Task: estimate the PET-OMAD-S (machine-learned potential) result for Al2Pd3 in Fmmm, orthorhombic.
Answer: bulk modulus 159 GPa